Calculated properties

Crystal	System	Functional	Remark	Result
amorphous Ga-Zn oxide (Ga:Zn = 1:2)	O atom (bonded to 1 Ga and 2 Zn; 1.84 Å from the defect) at interstitial H (charge +1; as a hydroxyl; nearest metals Zn at 2.4 Å, Zn at 2.4 Å, Zn at 2.4 Å, Ga at 2.6 Å and Zn at 2.8 Å)	HSE06 on r2SCAN geometries	such values missed their lab check; a learned potential made the glass; includes a lasting rearrangement of the glass; the sign means little, as η is near 1	¹⁷O QCC (C_Q) 2.33 MHz
a-In–Ga–Zn–O with cation ratio In:Ga:Zn = 1:1:2	O atom (bonded to 4 In at 2.07 to 2.47 Å), sample 7, generated by quenching, no defect introduced	r2SCAN with semicore states	such values missed their lab check; a learned potential made the glass	¹⁷O QCC (C_Q) -4.03 MHz
amorphous ternary oxide containing indium and gallium in a mole ratio of 1 to 2	O atom (bonded to 1 In and 2 Ga at 1.81 to 2.28 Å) (the higher in coupling of 2 such), sample 8, generated by quenching, no defect introduced	LAK on r2SCAN geometries	such values missed their lab check; a learned potential made the glass	¹⁷O QCC (C_Q) 5.67 MHz
amorphous ternary oxide containing gallium and zinc in a mole ratio of 5 to 1	O atom (of a hydroxyl; neighbours Ga at 2.03 Å (which has 5 O), Zn at 2.09 Å (5 O), Ga at 2.10 Å (4 O); H at 1.009 Å; 1.01 Å from the defect) at interstitial H (charge -1; as a hydroxyl; nearest metals Ga at 2.3 Å, Ga at 2.4 Å, Ga at 2.4 Å, Zn at 2.7 Å and Ga at 3.1 Å)	HSE06 on r2SCAN geometries	such values missed their lab check; a learned potential made the glass; metals trap two of the electrons; includes a lasting rearrangement of the glass	¹⁷O QCC (C_Q) 5.41 MHz; asymmetry η$_{Q}$ of the quadrupole coupling tensor 0.53
amorphous InGaZnO$_{4}$ with a low mass density of 5.24 g cm⁻³	O atom (bonded to 2 In and 1 Ga; 3.21 Å from the defect) at an O vacancy with one H 4.2 Å away (charge -1; as H on metal; the missing O was bonded to 2 In and 1 Zn; the metals nearest to the vacant site are In at 1.6 Å, In at 1.8 Å, Zn at 2.2 Å, Zn at 2.6 Å and In at 3.4 Å)	HSE06 on r2SCAN geometries	such values missed their lab check; a learned potential made the glass; metals trap two of the electrons, and in HSE06 such forms are almost never as stable as charge +1	¹⁷O QCC (C_Q) 4.07 MHz
a-In–Ga–Zn–O with cation ratio In:Ga:Zn = 2:1:3	O atom (bonded to 1 In, 1 Ga and 1 Zn; 2.66 Å from the defect) at interstitial H (charge -1; as H on metal; nearest metals Zn at 1.6 Å, Zn at 1.7 Å, Zn at 2.8 Å, Zn at 2.8 Å and Ga at 3.0 Å)	r²SCAN	such values missed their lab check; a learned potential made the glass; usually not the lowest form at this charge	¹⁷O QCC (C_Q) 5.08 MHz; asymmetry η$_{Q}$ of the quadrupole coupling tensor 0.28
amorphous ternary oxide containing indium and zinc in a mole ratio of 1 to 5	O atom (bonded to 1 In and 4 Zn at 2.02 to 2.28 Å), sample 5, generated by quenching, no defect introduced	LAK on r2SCAN geometries	such values missed their lab check; a learned potential made the glass; the sign means little, as η is near 1	¹⁷O QCC (C_Q) -1.52 MHz
a-In–Ga–Zn–O with cation ratio In:Ga:Zn = 2:3:1	O atom (bonded to 2 In, 1 Ga and 1 Zn; 3.73 Å from the defect) at interstitial H (charge +1; as a hydroxyl; nearest metals Ga at 2.3 Å, In at 2.6 Å, In at 2.7 Å, In at 2.9 Å and In at 2.9 Å)	r²SCAN	such values missed their lab check; a learned potential made the glass	¹⁷O QCC (C_Q) -1.19 MHz; asymmetry η$_{Q}$ of the quadrupole coupling tensor 0.81
amorphous ternary oxide containing indium and gallium in a mole ratio of 2 to 1	O atom (bonded to 2 In and 2 Ga; 2.94 Å from the defect) at an O vacancy holding one H (charge +1; as H on metal; the missing O was bonded to 2 In and 2 Ga; nearest metals Ga at 1.8 Å, In at 2.2 Å, Ga at 2.3 Å, In at 2.4 Å and Ga at 3.4 Å)	LAK on r2SCAN geometries	such values missed their lab check; a learned potential made the glass; the structure isn't a minimum in HSE06; the sign means little, as η is near 1	¹⁷O QCC (C_Q) 2.32 MHz
amorphous ternary oxide containing gallium and zinc in a mole ratio of 1 to 5	O atom (bonded to 4 Zn; 2.87 Å from the defect) at an O vacancy (charge 0; the missing O was bonded to 4 Zn; nearest metals Zn at 1.6 Å, Zn at 1.7 Å, Zn at 1.7 Å, Zn at 2.0 Å and Zn at 3.1 Å)	LAK on r2SCAN geometries	such values missed their lab check; a learned potential made the glass	¹⁷O QCC (C_Q) 2.52 MHz
amorphous ternary oxide containing gallium and zinc in a mole ratio of 2 to 1	O atom (bonded to 1 Ga and 2 Zn at 1.84 to 1.93 Å), sample 8, generated by quenching, no defect introduced	r2SCAN with semicore states	such values missed their lab check; a learned potential made the glass	¹⁷O QCC (C_Q) 5.00 MHz
amorphous form of Ga$_{2}$O$_{3}$	O atom (bonded to 3 Ga at 1.81 to 1.91 Å), sample 8, generated by quenching, no defect introduced	r2SCAN with semicore states	such values missed their lab check; a learned potential made the glass	¹⁷O QCC (C_Q) 6.09 MHz
amorphous ternary oxide containing indium and zinc in a mole ratio of 2 to 1	O atom (bonded to 3 In; to 4 In without the defect; 2.46 Å from the defect) at an O vacancy holding one H (charge -1; as H on metal; the missing O was bonded to 4 In; nearest metals In at 2.0 Å, In at 2.2 Å, In at 2.3 Å, In at 2.6 Å and Zn at 3.5 Å)	r²SCAN	such values missed their lab check; a learned potential made the glass; it may ionize in a larger cell; metals trap two of the electrons, and in HSE06 such forms are almost never as stable as charge +1	¹⁷O QCC (C_Q) 4.39 MHz; asymmetry η$_{Q}$ of the quadrupole coupling tensor 0.17
amorphous ternary oxide containing indium and zinc in a mole ratio of 1 to 2	O atom (bonded to 3 In and 1 Zn; 3.68 Å from the defect) at interstitial H (charge -1; as H on metal; nearest metals Zn at 1.7 Å, Zn at 2.0 Å, In at 2.0 Å, In at 2.8 Å and Zn at 3.3 Å)	r²SCAN	such values missed their lab check; a learned potential made the glass; it may ionize in a larger cell; usually not the lowest form at this charge	¹⁷O QCC (C_Q) -2.67 MHz; asymmetry η$_{Q}$ of the quadrupole coupling tensor 0.47
a-In–Ga–Zn–O with cation ratio In:Ga:Zn = 4:1:1	O atom (neighbours Ga at 1.89 Å (which has 4 O), Ga at 1.97 Å (4 O), Zn at 2.10 Å (4 O), In at 2.19 Å (5 O); 2.48 Å from the defect) at an O vacancy holding one H (charge -1; as H on metal; the missing O was bonded to 2 In, 1 Ga and 1 Zn; nearest metals Zn at 2.0 Å, In at 2.2 Å, In at 2.3 Å, Ga at 2.5 Å and Ga at 3.3 Å)	HSE06 on r2SCAN geometries	such values missed their lab check; a learned potential made the glass; it may ionize in a larger cell; metals trap two of the electrons, and in HSE06 such forms are almost never as stable as charge +1	¹⁷O QCC (C_Q) 2.76 MHz; asymmetry η$_{Q}$ of the quadrupole coupling tensor 0.44
amorphous ternary oxide containing indium and gallium in a mole ratio of 3 to 1	O atom (bonded to 2 In and 1 Ga; 2.58 Å from the defect) at interstitial H (charge -1; as H on metal; nearest metals Ga at 1.7 Å, In at 2.3 Å, Ga at 2.9 Å, Ga at 3.2 Å and In at 3.3 Å)	r²SCAN	such values missed their lab check; a learned potential made the glass; usually not the lowest form at this charge	¹⁷O QCC (C_Q) 6.03 MHz; asymmetry η$_{Q}$ of the quadrupole coupling tensor 0.09
amorphous ternary oxide containing gallium and zinc in a mole ratio of 1 to 1	O atom (bonded to 1 Ga and 2 Zn at 1.81 to 1.97 Å), sample 3, generated by quenching, no defect introduced	r2SCAN with semicore states	such values missed their lab check; a learned potential made the glass; the sign means little, as η is near 1	¹⁷O QCC (C_Q) 5.27 MHz
amorphous In-Ga-Zn oxide (In:Ga:Zn = 1:2:1)	O atom (bonded to 1 In, 1 Ga and 1 Zn; 3.20 Å from the defect) at an O vacancy holding one H (charge +1; as H on metal; the missing O was bonded to 1 In and 2 Ga; nearest metals Ga at 1.9 Å, In at 2.1 Å, Ga at 2.4 Å, Zn at 2.8 Å and In at 3.6 Å)	r²SCAN	such values missed their lab check; a learned potential made the glass	¹⁷O QCC (C_Q) 6.54 MHz; asymmetry η$_{Q}$ of the quadrupole coupling tensor 0.45
a-In–Ga–Zn–O with cation ratio In:Ga:Zn = 3:1:2	O atom (bonded to 3 In; 2.61 Å from the defect) at an O vacancy with one H 2.3 Å away (charge -1; as H on metal; the missing O was bonded to 3 In and 1 Ga; the metals nearest to the vacant site are Ga at 1.8 Å, In at 2.1 Å, In at 2.3 Å, In at 2.7 Å and Zn at 3.0 Å)	r²SCAN	such values missed their lab check; a learned potential made the glass; the structure isn't a minimum in HSE06; it may ionize in a larger cell; metals trap two of the electrons, and in HSE06 such forms are almost never as stable as charge +1	¹⁷O QCC (C_Q) 3.95 MHz; asymmetry η$_{Q}$ of the quadrupole coupling tensor 0.42
amorphous In-Ga-Zn oxide (In:Ga:Zn = 1:4:1)	O atom (bonded to 2 Ga and 1 Zn; 2.81 Å from the defect) at interstitial H (charge +1; as a hydroxyl; nearest metals Ga at 2.3 Å, Ga at 2.4 Å, Ga at 2.7 Å, Ga at 3.0 Å and Ga at 3.0 Å)	LAK on r2SCAN geometries	such values missed their lab check; a learned potential made the glass	¹⁷O QCC (C_Q) 3.78 MHz
amorphous In-Zn oxide (In:Zn = 5:1)	O atom (bonded to 2 In and 2 Zn at 1.93 to 2.49 Å), defect-free, quenched sample 7	LAK on r2SCAN geometries	such values missed their lab check; a learned potential made the glass	¹⁷O QCC (C_Q) -2.76 MHz
a-In–Ga–Zn–O with cation ratio In:Ga:Zn = 3:2:1	O atom (bonded to 1 In, 1 Ga and 2 Zn; 3.29 Å from the defect) at an O vacancy holding one H (charge +1; as H on metal; the missing O was bonded to 2 In, 1 Ga and 1 Zn; nearest metals Ga at 1.9 Å, Zn at 2.1 Å, In at 2.3 Å, In at 2.7 Å and In at 3.2 Å)	LAK on r2SCAN geometries	such values missed their lab check; a learned potential made the glass	¹⁷O QCC (C_Q) 2.02 MHz
amorphous In2O3	O atom (bonded to 4 In at 2.12 to 2.22 Å), defect-free, quenched sample 6	LAK on r2SCAN geometries	such values missed their lab check; a learned potential made the glass; the sign means little, as η is near 1	¹⁷O QCC (C_Q) -1.06 MHz
a-In–Ga–Zn–O with cation ratio In:Ga:Zn = 2:1:1	O atom (bonded to 3 In and 1 Zn; to 4 In without the defect; 2.43 Å from the defect) at an O vacancy holding two H (charge 0; as two H on metals; the missing O was bonded to 3 In; nearest metals In at 1.9 Å, In at 2.1 Å, In at 2.3 Å, In at 3.1 Å and Ga at 3.4 Å)	LAK on r2SCAN geometries	such values missed their lab check; a learned potential made the glass	¹⁷O QCC (C_Q) 4.45 MHz